[PBE+D3(BJ)] W₂Nb₂S₆TeSe (Pm): mean interatomic distance between tellurium and its 3 nearest neighbouring atoms = 2.735 angstrom, mean interatomic distance between selenium and its 3 nearest neighbouring atoms = 2.554 angstrom
[PBE+D3(BJ)] Bi₂Sb₂Se₃Te₃ (Cm): mean interatomic distance between tellurium and its 3 nearest neighbouring atoms = 3.100 angstrom
[PBE+D3(BJ)] Bi₄Sb₄Se₆Te₅S (Pm): mean interatomic distance between tellurium and its 3 nearest neighbouring atoms = 2.991 angstrom, mean interatomic distance between sulfur and its 3 nearest neighbouring atoms = 2.761 angstrom
[rev-vdW-DF2] ScGeSbTe₃Se (Pm): mean interatomic distance between tellurium and its 3 nearest neighbouring atoms = 2.924 angstrom, mean interatomic distance between selenium and its 3 nearest neighbouring atoms = 2.716 angstrom
[PBE+D3(BJ)] Bi₂Sb₂Te₃S₃ (Cm): mean interatomic distance between tellurium and its 3 nearest neighbouring atoms = 3.043 angstrom, mean interatomic distance between sulfur and its 3 nearest neighbouring atoms = 2.797 angstrom
[PBE+D3(BJ)] Bi₂Sb₂TeS₅ (Cm): mean interatomic distance between tellurium and its 3 nearest neighbouring atoms = 2.959 angstrom, mean interatomic distance between sulfur and its 3 nearest neighbouring atoms = 2.790 angstrom
[r2SCAN meta-GGA] Fe2TeSe3 (Pm): mean interatomic distance between tellurium and its 3 nearest neighbouring atoms = 2.478 angstrom, mean interatomic distance between selenium and its 3 nearest neighbouring atoms = 2.405 angstrom
[PBE+D3(BJ)] W3MoTe4Se4 (Pm): mean interatomic distance between tellurium and its 3 nearest neighbouring atoms = 2.762 angstrom, mean interatomic distance between selenium and its 3 nearest neighbouring atoms = 2.570 angstrom
[r²SCAN+D3(BJ)] Hf₄S₄TeSe₃ (P1): mean interatomic distance between tellurium and its 3 nearest neighbouring atoms = 2.871 angstrom
[PBE+D3(BJ)] InBi₂SbTe₄Se₂ (Cm): mean interatomic distance between tellurium and its 3 nearest neighbouring atoms = 3.013 angstrom, mean interatomic distance between selenium and its 3 nearest neighbouring atoms = 2.929 angstrom
[PBE+D3(BJ)] ReWS₂Te₂ (Pm): mean interatomic distance between tellurium and its 3 nearest neighbouring atoms = 2.732 angstrom
[DFT (PBEsol)] Pd₄Te₃SeS₄ (P1): mean interatomic distance between tellurium and its 3 nearest neighbouring atoms = 2.545 angstrom
[PBE+D3(BJ)] Bi₈Te₅Se (P2/m): mean interatomic distance between tellurium and its 3 nearest neighbouring atoms = 3.103 angstrom, mean interatomic distance between selenium and its 3 nearest neighbouring atoms = 3.115 angstrom
[PBE+D3(BJ)] Bi₄AsTeSe₃Br (Cm): mean interatomic distance between tellurium and its 3 nearest neighbouring atoms = 3.000 angstrom, mean interatomic distance between selenium and its 3 nearest neighbouring atoms = 2.901 angstrom
[r2SCAN meta-GGA] Pb₂TeSe (Cm): mean interatomic distance between tellurium and its 3 nearest neighbouring atoms = 3.135 angstrom
[rVV10] SnGeSeTe (Pm): mean interatomic distance between tellurium and its 3 nearest neighbouring atoms = 2.921 angstrom
[r²SCAN+D3(BJ)] Bi₃SbS₂TeSe₃ (Cm): mean interatomic distance between tellurium and its 3 nearest neighbouring atoms = 2.981 angstrom, mean interatomic distance between selenium and its 3 nearest neighbouring atoms = 2.903 angstrom